First-principles data

Within the tool for HSE06 with many-body dispersion, 2H-tungsten disulfide (P6₃/mmc) (scheme: MBD-FI, parts: layers) is found to have a HSE06 interlayer binding energy without van der Waals correction of -4.3 meV/Å².